Computed values

According to r2SCAN+rVV10 with HSE06 band edges, P63mc ZnO(10-10) on R-3m Ca2Pt3O8(0001) has a valence band offset (ZnO relative to Ca₂Pt₃O₈) of -0.0942 eV and a conduction band offset (ZnO relative to Ca₂Pt₃O₈) of -0.535 eV.
According to r2SCAN+rVV10, TiRe(110) [Pm-3m]/LiTaO₃(11-20) [R3c] (remark: this method failed a lab check: work of separation) has a work of separation of 2.49 J/m2.
According to r2SCAN+rVV10, PtSi(011) [Pnma]/Bi₂O₂Se(112) [I4/mmm] has a minimum interfacial distance of 1.66 angstrom and a dipole-induced potential shift at the interface of 1.43 eV.
At the r2SCAN+rVV10 level, NbIr₃(100) [Pm-3m]/YSi₂(001) [I4₁/amd], coincidence cell 2 shows a work of separation of 4.97 J/m2, a minimum interfacial distance of 2.27 angstrom and a Φ(NbIr₃) − Φ(YSi₂) of 0.523 eV.
According to HSE06 with r2SCAN's spin-orbit shift, an AlOCl/WTe₂ heterobilayer has a calculated band gap of WTe₂ of 1.14 eV and a calculated band gap of AlOCl of 7.51 eV.
According to r2SCAN+rVV10, Ba₃V₂O₈(0001) [R-3m]/BaSnO₃(100) [Pm-3m] has a work of separation of 0.887 J/m2, a minimum interfacial distance of 2.13 angstrom and a dipole-induced potential shift at the interface of -2.44 eV.
According to DFT-r2SCAN, InTi₄N₃ (space group P6₃/mmc, hexagonal) has a formation enthalpy of -1.59 eV per atom.
At the dielectric-dependent PBE0 level, the 4H-SiC/Si₀.₇Zr₀.₃O₂ interface (remark: a learned potential made the glass) shows a calculated Eg,ins of 8.19 eV.
According to r2SCAN+rVV10, Ta₅B₆(111) [Cmmm]/SnS(100) [Pnma] has a minimum interfacial distance of 1.89 angstrom and a dipole-induced potential shift at the interface of 0.546 eV.
At the r2SCAN+rVV10 level, I41/a SrWO4(001) on P2/c Lu2WO6(100) shows a work of separation of 1.22 J/m2, a minimum interfacial distance of 2.17 angstrom and a dipole-induced potential shift at the interface of 0.124 eV.
According to DFT-r2SCAN, In₂AlN₃ (space group Cmc2₁, orthorhombic) has a formation enthalpy of -0.60 eV per atom.
According to DFT-r2SCAN, Rh2Ir3 (space group I4/mmm) has a magnetization M of 0.00 Bohr magnetons per atom.
According to r2SCAN+rVV10, RuO₂(101) [P4₂/mnm]/InP(110) [F-43m] (remark: this method failed a lab check: work of separation) has a work of separation of 1.16 J/m2.
At the r2SCAN+rVV10 level, RuSe₂(100) [Pa-3]/SrO(100) [Fm-3m] shows a work of separation of 0.449 J/m2, a minimum interfacial distance of 3.28 angstrom and a dipole-induced potential shift at the interface of 0.917 eV.
According to r2SCAN+rVV10 with HSE06 band edges, Fm-3m Au(111) on Fd-3m La2Zr2O7(110) (remark: this method failed a lab check: a barrier's change between two metals on one substrate) has an n-SBH of 2.73 eV and a p-SBH of 2.81 eV.
According to r2SCAN+rVV10, ML PdSe₂ in contact with HfSiS has an unrelaxed separation energy per unit area of 0.282 J/m2, an out-of-plane spacing between the 2D layer and the electrode of 3.09 angstrom, a work function Φ of the contact of 4.77 eV and an E_vac(with sheet) − E_vac(without sheet) of -0.0116 eV.